Simulation summary

Compound	Space group	Case	Theory	Remark	Result
a-InGaZnO (In:Ga:Zn = 2:1:2)	-	In atom (bonded to 4 O; 3.99 Å from the defect) at interstitial H (charge -1; as H on metal; nearest metals Zn at 1.6 Å, In at 2.0 Å, Zn at 2.8 Å, Zn at 3.5 Å and Zn at 3.6 Å)	HSE06 on r2SCAN geometries	such values missed their lab check, which had only other elements; a learned potential made the glass; usually not the lowest form at this charge; the sign means little, as η is near 1	quadrupole coupling constant C_Q of ¹¹⁵In 232 MHz
orthorhombic TiSi2	Cmcm, #63	Ti vacancy	r2SCAN meta-GGA	-	defect relaxation volume (108-site supercell) -4.9 Å^3
the gas-phase protolysis WCl6 + CH3CH(CH3)OH → W(CH3CH(CH3)O)Cl5 + HCl	-	-	ωB97X-D3(BJ)	-	ΔrS(298 K, 1 bar) -1.3 J/(mol K); reaction zero-point energy change ΔE_ZPE -10.0 kJ/mol
gaseous InEt3	-	name: triethylindium	binary-encounter-Bethe (BEB) theory on Hartree-Fock orbitals with an ωB97M-V threshold	not checked against measurements	⟨σ_ion v⟩ for Maxwellian electrons at kT_e = 2 eV 8.1e-16 m³/s; ⟨σ_ion v⟩ for Maxwellian electrons at kT_e = 3 eV 5.4e-15 m³/s; ⟨σ_ion v⟩ for Maxwellian electrons at kT_e = 5 eV 3.1e-14 m³/s; ⟨σ_ion v⟩ for Maxwellian electrons at kT_e = 10 eV 1.5e-13 m³/s
gas-phase reaction WO2Br2 → WO2Br + Br	-	-	RPBE//PBE0-D3(BJ)	not checked against measurements	enthalpy change for the reaction at 298 K 361.1 kJ/mol
monolayer Bi2Se3 on a polar monolayer of α-In2Se3	-	1×1 on 1×1 cells, the polar layer strained to fit, the polar layer's dipole towards Bi2Se3, which lies on its fourfold side	optB86b-vdW	not checked against measurements	interlayer binding energy per unit area 20.71 meV/Å^2; spacing of the atomic planes bounding the van der Waals gap 2.790 Å
MoOF3 adsorbed on the Mo(321) surface	-	-	detailed balance with unit sticking on rev-vdW-DF2	this method missed its lab check on binding energies	log10(k_des/s⁻¹) at 200 °C -36.2; log10(k_des/s⁻¹) at 300 °C -26.5; log10(k_des/s⁻¹) at 400 °C -19.7
Ta–H bond cleavage in adsorbed TaH, leaving Ta* and H*, on TaSi2(10-12) with Si termination	-	-	r2SCAN+rVV10//rev-vdW-DF2	this method puts whole depositions too far uphill; the surface itself rearranges	reaction energy with each species adsorbed separately 0.19 eV